Simulation summary

We ran M08-HX on monoclinic Al2 In3 N3 P2 (Cm, No. 8) and found that its computed largest energy gap near the Fermi level is 2.761 eV and its computed electronic gap between occupied and empty levels is 2.761 eV.

When the (101) face of tetragonal intermetallic TaNb₂W₃ (P4/mmm, No. 123) (12.2-Å-thick slab) is calculated with optB88-vdW (remark: doubtful: it includes the strain energy of another functional's geometry), the surface formation energy is 3.35 J/m2.

We ran r2SCAN on orthorhombic intermetallic Ag₅In₃ (Cmmm, No. 65) and found that its a-axis length is 8.293 Å, its lattice parameter b is 8.578 Å and its lattice parameter c is 4.332 Å.

We ran r2SCAN on the V_{Se}⁰ defect in rhombohedral La3 O3 Se1 (R-3, No. 148) (28-atom simulation cell) and found that its computed largest energy gap near the Fermi level is 2.193 eV and its computed electronic gap between occupied and empty levels is 0.337 eV.

We ran r2SCAN on P substituting for Se in Sc2SeS (P63/mmc) (1 in 8) and found that its average DOS within approximately ±0.4 eV of the Fermi level is 0.387 states/eV per atom.

When the (101) face of tetragonal intermetallic V₅Cr₄Zn (P4/mmm, No. 123) (5.7-Å-thick slab) is calculated with HSE12s (remark: doubtful: it includes the strain energy of another functional's geometry), the surface formation energy is 3.07 J/m2.

When tetragonal tantalum titanium oxide TaTi₂O₆ (P4₂/mnm, No. 136) is calculated with PBEsol (remark: without LO-TO splitting), the highest Γ-point phonon frequency is 725 cm⁻¹.

We ran r²SCAN+rVV10 on the Pd_{Zr} defect in orthorhombic zirconium telluride ZrTe₅ (Cmcm, No. 63) (16.7% Pd doping) and found that its a-axis length is 3.998 Å, its lattice parameter b is 14.76 Å, its lattice parameter c is 13.64 Å, its average nearest-neighbor distance at the 8-coordinate dopant site is 3.104 Å and its per-atom volume change ΔV/V0 is -1.259 %.